Formula; Symmetry; System; Functional; Remark; Surface energy [J/m^2]
AuPtCa2; Amm2; (010)-oriented surface, 5.8 Å film; HSE12s; doubtful: it includes the strain energy of another functional's geometry; 0.92
HgCd4SeTe4; Imm2; (010)-oriented surface, 11.4 Å film; GGA-PBEsol; -; 0.29
orthorhombic AlPdY; -; (001)-oriented surface, 15.3 Å film; r2SCAN meta-GGA; -; 1.53
RbHS; R3m; (11-20) surface, 7.7 Å film; r2SCAN meta-GGA; -; 0.21
HfPdNiAl; P-6m2; (11-20) surface, 8.3 Å film; HISS; doubtful: it includes the strain energy of another functional's geometry; 2.08
SnZnAu2Sr; I-4m2; (100)-oriented surface, 4.4 Å film; GGA-PBEsol; -; 0.86
Zn2PAt; I-42d; (110) surface, 4.2 Å film; r2SCAN meta-GGA; -; 0.38
Al2Fe3; Fdd2; (100)-oriented surface, 4.3 Å film; GGA-PBEsol; doubtful: the cell's symmetry or starting geometry may have kept it from a lower structure; 2.07
Y6GaAs2; P-62m; (10-10) surface, 13.6 Å film; r2SCAN meta-GGA; -; 0.69
HgBa2PSb; P21/m; (100)-oriented surface, 7.6 Å film; GGA-PBEsol; -; 0.32
Na6OTe2; P-3m1; (10-10)-oriented surface, 17.6 Å film; MS0; doubtful: it includes the strain energy of another functional's geometry; 0.40
Al2PdPtLa; P4/nmm; (100)-oriented surface, 4.4 Å film; optB88-vdW; doubtful: it includes the strain energy of another functional's geometry; 1.35
Ga2Pt2Ca; I4/mmm; (100)-oriented surface, 8.2 Å film; DFT-LDA; doubtful: it includes the strain energy of another functional's geometry; 1.23
RhRuTi2; Fm-3m; (110)-oriented surface, 6.5 Å film; GGA-PBEsol; -; 2.28
Cs2Te3; Immm; (100)-oriented surface, 4.4 Å film; r2SCAN meta-GGA; -; 0.11
La4RhPd; P4/mcc; (101) surface, 7.1 Å film; WC; doubtful: it includes the strain energy of another functional's geometry; 1.05